compound  case  functional  enthalpy relative to the P6/mmm structure [meV/atom]
alpha-Ti  under 2 GPa pressure  MEAM (force field)  -145.3